First-principles data

crystal, symmetry, case, theory, result
ordered GaP0.6Sb0.4, #160, under uniaxial strain of +0.8% in the [11-20] direction, SevenNet-0 (machine-learned potential), total energy per atom referenced to zero strain 0.278 meV/atom; uniaxial stress (tension positive) 0.467 GPa
CuO, #131, under uniaxial strain of +1.2% in the [001] direction, PET-MAD-S 1.6 (machine-learned potential), total energy per atom referenced to zero strain 1.272 meV/atom; uniaxial stress (tension positive) 3.252 GPa
Sc2TeSe3, P1, -3% biaxial strain in the (010) plane, r²SCAN, total energy per atom referenced to zero strain 11.26 meV/atom; average in-plane stress (tensile positive) -2.406 GPa
CuAlS2, #194, under uniaxial strain of +2.4% in the [11-20] direction, MACE-MPA-0+D3(BJ) (machine-learned potential), total energy per atom referenced to zero strain 2.935 meV/atom; uniaxial stress (tension positive) 2.179 GPa
wolframite-type ScTaO4, -, under uniaxial strain of -1% in the [100] direction, PBEsol, total energy per atom referenced to zero strain 0.562 meV/atom; uniaxial stress (tension positive) -1.532 GPa
Ag2WS4, #121, under uniaxial strain of +1% in the [100] direction, r2SCAN+rVV10, total energy per atom referenced to zero strain 0.499 meV/atom; uniaxial stress (tension positive) 0.670 GPa
Ca2MgPAs, #36, "+2.4% biaxial strain parallel to (010), zero out-of-plane strain", PET-OMat-S (machine-learned potential), total energy per atom referenced to zero strain 9.578 meV/atom; average in-plane stress (tensile positive) 2.454 GPa
Mg2SnSiN4, #121, under uniaxial strain of -4.5% in the [100] direction, r2SCAN+D3(BJ), total energy per atom referenced to zero strain 7.836 meV/atom; uniaxial stress (tension positive) -4.253 GPa